hexagonal Mg$_{4}$IrNiIn$_{2}$ (space group P-6m2, no. 187), substitutional Mn impurity at the Mg site (MnMg) (next to 3 In, 3 Ir, 4 Mg and 1 Ni), 1-in-16 replacement | HSE06 | DOS within ~0.4 eV of E$_{F}$: 0.381 states/eV per atom | spin polarization near the Fermi level: -0.81 % | total magnetic moment per cell: 4.279 Bohr magnetons | maximum local spin moment: 4.396 Bohr magnetons